Simulation summary

## STF-type SiGeO4 at 320 K and 2 bar, Cl2 alone
VASP (rev-vdW-DF2) results
Q_ads: 32.6 kJ/mol
activation barrier for intracrystalline diffusion: 1.96 RT

## AlPO4 (framework type CAN) at T = 360 K and p = 3.6 bar, CF4 as the sole adsorbate
Our DFT code (PBE-D4) results
Q_ads: 35.4 kJ/mol
activation barrier for intracrystalline diffusion: 0.153 RT
log10 of the Henry's law constant in mmol/(g bar): 0.902

## AFI-structured SiO2 at a temperature of 250 K and a pressure of 1 bar, CF4 as the sole adsorbate
Our DFT code (PBE-D4) results
Q_ads: 25.4 kJ/mol
activation barrier for intracrystalline diffusion: 1.04 RT

## ATS-BPO4 (325 K, 3.5 bar), CF4 as the sole adsorbate
VASP (PBE-TS) results
Q_ads: 37.0 kJ/mol
activation barrier for intracrystalline diffusion: 0.782 RT
log10 of the Henry's law constant in mmol/(g bar): 1.93